Computed values

crystal & symmetry & functional & result \\
\hline
BaBi$_2$Sb & P4/mmm, No. 123 & PBEsol & atomic volume 31.4 Å³/atom \\
ZrNb$_2$ & Fd$\bar{3}$m, No. 227 & r2SCAN & density ρ 7.61 g/cm³; formation energy ΔE$_{cp}$ relative to the most competing phases 57 meV/atom; cohesive energy 6.13 eV/atom; DOS at the Fermi level 1.82 per eV per atom \\
LiAt & Fm$\bar{3}$m, No. 225 & r2SCAN+rVV10 & net spin moment 0.00 μB per atom \\
Mg$_2$Sn(CN$_2$)N$_2$ & P$\bar{3}$m1, No. 164 & r2SCAN & atomic volume 10.9 Å³/atom \\
Cs$_2$BaHg$_2$F$_4$ & C2/m, No. 12 & evGW0 from r2SCAN & E$_g$^dir (evGW₀) 4.05 eV \\
Sn3I8Cl12 & C2 & r2SCAN+rVV10 with independent particles and HSE06's gap, at long wavelengths & IPA birefringence Δn(0) in the static limit 0.861; index of refraction n(λ → ∞) at the independent-particle level 2.28 \\
Al$_3$NbV$_2$O$_{12}$ & C2/m, No. 12 & HSE06 & calculated band gap 4.04 eV \\
Pb$_2$HgBr$_2$F$_2$ & I4/mmm, No. 139 & HSE06+D3 & net spin moment 0.00 μB per atom \\